{"compound": "the gas-phase dissociative ionization e⁻ + TaO2H → TaO2 + H⁺ + 2 e⁻", "method": "ωB97M-V//ωB97X-D3(BJ)", "remark": "not checked against measurements", "thermochemical onset at 0 K [eV]": 16.54}
{"compound": "the gas-phase dissociative ionization e⁻ + FeCpMe(CO) → FeMe(CO)⁺ + Cp + 2 e⁻", "method": "B2GP-PLYP-D3(BJ)//ωB97X-D3(BJ)", "remark": "not checked against measurements", "thermochemical onset at 0 K [eV]": 10.55}
{"compound": "the gas-phase dissociative ionization e⁻ + IrOCl3 → IrCl3 + O⁺ + 2 e⁻", "method": "CCSD(T)//ωB97X-D3(BJ)", "remark": "not checked against measurements; some of this molecule's thresholds have a large triples correction", "thermochemical onset at 0 K [eV]": 17.47}
{"compound": "gas-phase dissociative electron attachment e⁻ + Al(NMe2)3 → Al(NMe2)2⁻ + NMe2", "method": "PBE0-D3(BJ)//ωB97X-D3(BJ)", "remark": "not checked against measurements", "thermochemical onset at 0 K [eV]": 2.65}
{"compound": "dissociative electron attachment to gas-phase CHF₂O yielding O⁻ and CHF₂", "system": "parent molecule: difluoromethoxy radical", "method": "CCSD(T)//ωB97X-D3(BJ)", "remark": "not checked against measurements", "thermochemical onset at 0 K [eV]": 2.80}
{"compound": "gas-phase dissociative electron attachment e⁻ + MoCp(NH2) → MoCp⁻ + NH2", "method": "B2GP-PLYP-D3(BJ)//ωB97X-D3(BJ)", "remark": "not checked against measurements", "thermochemical onset at 0 K [eV]": 3.47}
{"compound": "dipolar dissociation (DD) channel e⁻ + IrCl₄ → Cl⁻ + [IrCl₃]⁺ + e⁻ (gas phase)", "method": "B2GP-PLYP-D3(BJ)//ωB97X-D3(BJ)", "remark": "not checked against measurements; a ground state's spin is unsure", "thermochemical onset at 0 K [eV]": 8.01}
{"compound": "ionizing collision of an electron with a free BiBr molecule yielding Bi + Br⁺ + 2e", "method": "PBE0-D3(BJ)//ωB97X-D3(BJ)", "remark": "not checked against measurements", "thermochemical onset at 0 K [eV]": 14.48}
{"compound": "the gas-phase dissociative ionization e⁻ + SiHBr2I → SiHBr2⁺ + I + 2 e⁻", "method": "r2SCAN-D4//ωB97X-D3(BJ)", "remark": "not checked against measurements", "thermochemical onset at 0 K [eV]": 10.70}
{"compound": "gas-phase dissociative ionization e⁻ + HfI(NMe2)2 → Hf(NMe2)2 + I⁺ + 2 e⁻", "method": "B2GP-PLYP-D3(BJ)//ωB97X-D3(BJ)", "remark": "not checked against measurements; includes a large, rough spin-orbit shift", "thermochemical onset at 0 K [eV]": 14.10}
{"compound": "the gas-phase ion-pair formation e⁻ + GeMe2(iPr) → GeMe2⁻ + iPr⁺ + e⁻", "method": "r2SCAN-D4//ωB97X-D3(BJ)", "remark": "not checked against measurements", "thermochemical onset at 0 K [eV]": 8.45}
{"compound": "dipolar dissociation (DD) channel e⁻ + MnH(CO) → H⁻ + [Mn(CO)]⁺ + e⁻ (gas phase)", "method": "r2SCAN-D4//ωB97X-D3(BJ)", "remark": "not checked against measurements", "thermochemical onset at 0 K [eV]": 8.88}